Ni2UP2 (P4/nmm) was studied in DFT-PBEsol (remark: doubtful), where its electronic density of states near the Fermi level (within about 0.2 eV) equals 1.486 states/eV per atom and its spin polarisation in the vicinity of the Fermi level equals 63.00 %. Sc3SiCP2N (Pm) was studied in MACE-MPA-0 (machine-learned potential), where its volume equals 15.7 Å^3/atom. WTi2CN2 (I4mm) (at p = 8 GPa) was studied in DFT-r2SCAN, where its calculated band-gap energy equals 0.00 eV. Pt2Mg4YSr (Amm2) was studied in DFT (LDA) (remark: doubtful: it includes the strain energy of another functional's geometry), where its E_f equals -0.63 eV/atom. Ni3CoSe4 (P-43m) was studied in DFT-r2SCAN (remark: without LO-TO splitting), where its highest-frequency Γ mode without LO–TO splitting equals 282 1/cm. Zr3S3Se2Te (P3m1) (+1.6% biaxial strain in the (0001) plane) was studied in HSE06+D3(BJ), where its electronic density of states near the Fermi level (within about 0.2 eV) equals 0.118 states/eV per atom. Sc4CSeS2 (Imma) (Imma order with 46% unlike pairs) was studied in DFT-HSE06 (remark: doubtful: it includes the strain energy of another functional's geometry), where its E_f equals -1.71 eV/atom. Within DFT-r2SCAN, GaMg7 (P-6m2) is found to have an E_f of -0.02 eV/atom. Ga6P2AsSb3 (P3m1) was studied in r²SCAN0 (remark: doubtful), where its calculated min. direct gap equals 0.627 eV. Within DFT-r2SCAN, PbAl2SnO6 (P4/mmm) is found to have a ρ of 7.631 g/cm³, an average nearest-neighbor distance of 1.994 Å, a lattice parameter along the a axis of 3.747 Å, a c lattice constant of 7.374 Å and a mean bond length between the Pb site and its 12 nearest neighbours of 2.739 Å. Fe4Mn3 (I4/mmm) was studied in GAM (remark: doubtful: it includes the strain energy of another functional's geometry), where its E_f equals 0.37 eV/atom. Within AM05, BiAu6Sc (P4/mmm) (at the lattice parameters of ScPd6Bi) is found to have an electronic density of states near the Fermi level (within about 0.2 eV) of 0.514 states/eV per atom.